First-principles data

| crystal | symmetry | case | theory | remark | result |
|---|---|---|---|---|---|
| wurtzite GaN | P63mc | B on Ga's site next to a vacancy of Ga, net spin 3 μB at charge 0 and 2 μB at charge -1, in a metastable form at charge -1 | HISS | the spin is unsure; such values missed their lab check | luminescence band width at 0 K for capture of an electron by the defect with charge 0 0.44 eV; photoluminescence linewidth at 0 K for recombination of a valence-band hole with the defect in charge state -1 0.41 eV |
| 4H-carborundum | P63mc | vacancy–oxygen complex (V_{Si}–O_{C}), hexagonal C site plus cubic (k) Si site, M(q = +1) = 1 μ_B, M(q = 0) = 2 μ_B | DFT-r2SCAN | may be a broken-symmetry spin state; such values missed their lab check | luminescence band width at 0 K for capture of an electron by the defect with charge +1 0.33 eV |
| monoclinic HfO2 | P21/c | interstitial Au, net spin 0 μB at charge +1 and 1 μB at charge 0 | DFT-HSE06 | one charge is never the lowest (negative U); the host also self-traps holes; such values missed their lab check | photoluminescence linewidth at 0 K for recombination of a valence-band hole with the defect in charge state 0 0.52 eV |
| alpha-quartz SiO2 | P3221 | Al on Si's site, net spin 1 μB at charge 0 and 0 μB at charge -1 | HISS | such values missed their lab check | luminescence band width at 0 K for capture of an electron by the defect with charge 0 0.78 eV; photoluminescence linewidth at 0 K for recombination of a valence-band hole with the defect in charge state -1 0.52 eV |
| Si (elemental silicon) | - | vacancy–vacancy complex (V_{Si}–V_{Si}), net magnetization 0 μB (q = 0), 1 μB (q = -1) | DD-r2SCAN | may be a broken-symmetry spin state; the spin is unsure; such values missed their lab check | luminescence band width at 0 K for capture of an electron by the defect with charge 0 0.09 eV; photoluminescence linewidth at 0 K for recombination of a valence-band hole with the defect in charge state -1 0.11 eV |
| cubic C (carbon) | Fd-3m | fluorine substitutional (F_{C}), net magnetization 1 μB (q = +2), 0 μB (q = +1) | DD-r2SCAN | may be a broken-symmetry spin state; such values missed their lab check | luminescence band width at 0 K for capture of an electron by the defect with charge +2 0.04 eV |
| β-trisilicon tetranitride | - | germanium replacing nitrogen (Ge_{N}), N site in a shell of 3 Si, mean radius 1.74 Å, charge states -2 and -3 with net moments of 1 μB and 0 μB respectively | HISS | it has rearranged away from the named sites; one charge is never the lowest (negative U); such values missed their lab check | photoluminescence linewidth at 0 K for recombination of a valence-band hole with the defect in charge state -3 0.82 eV |
| monoclinic ZrO2 | P21/c | W on Zr's site, net spin 0 μB at charge +2 and 1 μB at charge +1 | HISS | such values missed their lab check | luminescence band width at 0 K for capture of an electron by the defect with charge +2 0.61 eV |
| monoclinic InGaZnO4 (indium gallium zinc oxide) | P2/m | oxygen self-interstitial (O_{i}), ordered cations, spin moment of 1 μB in the -1 charge state and 0 μB in the -2 charge state | HISS | one charge is never the lowest (negative U); such values missed their lab check | photoluminescence linewidth at 0 K for recombination of a valence-band hole with the defect in charge state -2 0.41 eV |
| alpha-aluminium oxide | - | cobalt in an interstitial position (Co_{i}), net spin moment: 2 μB for charge +3, 3 μB for charge +2, metastable defect configuration for charge +3 | DFT-HSE06 | a lower electronic state was found; such values missed their lab check | luminescence band width at 0 K for capture of an electron by the defect with charge +3 0.85 eV |
| zinc-blende Si0.5Ge0.5 | - | nickel replacing silicon (Ni_{Si}), atomically ordered alloy, net magnetization 1 μB/cell (q = +1), 2 μB/cell (q = 0) | DD-r2SCAN | the same atoms are lower as another defect; the spin is unsure; such values missed their lab check | luminescence band width at 0 K for capture of an electron by the defect with charge +1 0.07 eV |
| beta-Ga2O3 | C2/m | C on O's site, on the O site with 3 Ga neighbours at a mean 1.87 Å, net spin 1 μB at charge +1 and 0 μB at charge 0 | HISS | one charge is never the lowest (negative U); such values missed their lab check | luminescence band width at 0 K for capture of an electron by the defect with charge +1 0.67 eV |